amorphous In-Ga-Zn oxide (In:Ga:Zn = 3:1:2), O atom (neighbours Zn at 1.95 Å (which has 4 O), In at 2.06 Å (6 O), In at 2.08 Å (5 O)), defect-free, quenched sample 7, 1 eV broadening, energy scale calibrated to ZnO's measured peak by LAK with a full core hole on r2SCAN geometries (remark: such values missed their lab check; a learned potential made the glass) → onset of the O K-edge absorption (where the cross-section reaches 0.25 Mb) 531.21 eV, centroid of the O K-edge absorption (over 528 to 548 eV) 538.47 eV, peak energy of the O K-edge absorption (1st of 4 peaks) 533.2 eV, peak energy of the O K-edge absorption (2nd of 4 peaks) 537.9 eV, peak energy of the O K-edge absorption (3rd of 4 peaks) 540.6 eV, peak energy of the O K-edge absorption (4th of 4 peaks) 544.0 eV
amorphous In-Ga-Zn-O (In:Ga:Zn = 1:1:2), O atom (neighbours Ga at 1.87 Å (which has 4 O), Zn at 2.00 Å (4 O), In at 2.04 Å (4 O); 2.48 Å from the defect) at an O vacancy (charge +2; the missing O was bonded to 1 In, 1 Ga and 1 Zn; nearest metals In at 2.2 Å, Ga at 2.3 Å, Zn at 2.4 Å, Zn at 3.2 Å and Zn at 3.3 Å), 1 eV broadening, energy scale calibrated to ZnO's measured peak by r2SCAN with half a core hole (remark: such values missed their lab check; a learned potential made the glass) → onset of the O K-edge absorption (where the cross-section reaches 0.25 Mb) 530.68 eV, centroid of the O K-edge absorption (over 528 to 548 eV) 538.61 eV, peak energy of the O K-edge absorption (1st of 3 peaks) 531.4 eV, peak energy of the O K-edge absorption (2nd of 3 peaks) 537.0 eV, peak energy of the O K-edge absorption (3rd of 3 peaks) 546.1 eV
amorphous gallium zinc oxide with an atomic Ga:Zn ratio of 1:5, O atom (neighbours Ga at 1.84 Å (which has 4 O), Zn at 1.87 Å (3 O), Zn at 1.94 Å (4 O); 2.41 Å from the defect) at an O vacancy (charge +2; the missing O was bonded to 1 Ga and 3 Zn; nearest metals Zn at 2.1 Å, Zn at 2.2 Å, Zn at 2.3 Å, Ga at 2.4 Å and Zn at 3.5 Å), 1 eV broadening, energy scale calibrated to ZnO's measured peak by r2SCAN with a full core hole (remark: such values missed their lab check; a learned potential made the glass; includes a lasting rearrangement of the glass) → onset of the O K-edge absorption (where the cross-section reaches 0.25 Mb) 532.05 eV, centroid of the O K-edge absorption (over 528 to 548 eV) 538.62 eV, peak energy of the O K-edge absorption (1st of 3 peaks) 533.4 eV, peak energy of the O K-edge absorption (2nd of 3 peaks) 535.4 eV, peak energy of the O K-edge absorption (3rd of 3 peaks) 545.9 eV
a-Ga2O3, O atom (neighbours Ga at 1.81 Å (which has 4 O), Ga at 1.84 Å (4 O), Ga at 2.03 Å (5 O)), defect-free, quenched sample 7, 1 eV broadening, energy scale calibrated to ZnO's measured peak by LAK with a full core hole on r2SCAN geometries (remark: such values missed their lab check; a learned potential made the glass) → onset of the O K-edge absorption (where the cross-section reaches 0.25 Mb) 532.01 eV, centroid of the O K-edge absorption (over 528 to 548 eV) 539.10 eV, peak energy of the O K-edge absorption (1st of 3 peaks) 534.5 eV, peak energy of the O K-edge absorption (2nd of 3 peaks) 539.0 eV, peak energy of the O K-edge absorption (3rd of 3 peaks) 542.1 eV
amorphous In-Ga-Zn-O (In:Ga:Zn = 1:2:1), mean spectrum of 8 random O atoms, defect-free, quenched sample 8, 1 eV broadening, energy scale calibrated to ZnO's measured peak by r2SCAN with half a core hole (remark: such values missed their lab check; a learned potential made the glass) → onset of the O K-edge absorption (where the cross-section reaches 0.25 Mb) 532.21 eV, centroid of the O K-edge absorption (over 528 to 548 eV) 538.97 eV, peak energy of the O K-edge absorption (the only peak) 535.1 eV
amorphous gallium zinc oxide with an atomic Ga:Zn ratio of 1:1, O atom (neighbours Ga at 1.77 Å (which has 4 O), Ga at 1.78 Å (4 O)), defect-free, quenched sample 8, 1 eV broadening, energy scale calibrated to ZnO's measured peak by LAK with a full core hole on r2SCAN geometries (remark: such values missed their lab check; a learned potential made the glass) → onset of the O K-edge absorption (where the cross-section reaches 0.25 Mb) 531.73 eV, centroid of the O K-edge absorption (over 528 to 548 eV) 538.53 eV, peak energy of the O K-edge absorption (1st of 4 peaks) 534.7 eV, peak energy of the O K-edge absorption (2nd of 4 peaks) 540.4 eV, peak energy of the O K-edge absorption (3rd of 4 peaks) 542.7 eV, peak energy of the O K-edge absorption (4th of 4 peaks) 545.5 eV
amorphous In-Ga-Zn-O (In:Ga:Zn = 2:1:3), O atom (neighbours Zn at 1.87 Å (which has 3 O), In at 2.17 Å (6 O), In at 2.20 Å (5 O), In at 2.25 Å (5 O); 2.56 Å from the defect) at an O vacancy (charge +2; the missing O was bonded to 2 In, 1 Ga and 1 Zn; nearest metals In at 2.4 Å, In at 2.5 Å, Zn at 2.6 Å, Ga at 2.8 Å and Zn at 2.9 Å), 1 eV broadening, energy scale calibrated to ZnO's measured peak by r2SCAN with a full core hole (remark: such values missed their lab check; a learned potential made the glass) → onset of the O K-edge absorption (where the cross-section reaches 0.25 Mb) 532.09 eV, centroid of the O K-edge absorption (over 528 to 548 eV) 538.51 eV, peak energy of the O K-edge absorption (1st of 3 peaks) 533.5 eV, peak energy of the O K-edge absorption (2nd of 3 peaks) 536.7 eV, peak energy of the O K-edge absorption (3rd of 3 peaks) 540.7 eV
amorphous In-Ga oxide (In:Ga = 1:5), O atom (neighbours Ga at 1.85 Å (which has 4 O), Ga at 1.87 Å (4 O), In at 2.19 Å (6 O)), defect-free, quenched sample 5, 1 eV broadening, energy scale calibrated to ZnO's measured peak by LAK with a full core hole on r2SCAN geometries (remark: such values missed their lab check; a learned potential made the glass) → onset of the O K-edge absorption (where the cross-section reaches 0.25 Mb) 532.62 eV, centroid of the O K-edge absorption (over 528 to 548 eV) 538.21 eV, peak energy of the O K-edge absorption (1st of 3 peaks) 534.3 eV, peak energy of the O K-edge absorption (2nd of 3 peaks) 537.5 eV, peak energy of the O K-edge absorption (3rd of 3 peaks) 544.4 eV